First-principles data

1. Ba4Mn2ScSbO10F in I41md: r2SCAN meta-GGA calculated energy gap 0.73 eV
2. Sc2Te3 in Fddd: HSE06 hybrid DFT calculated energy gap 0.60 eV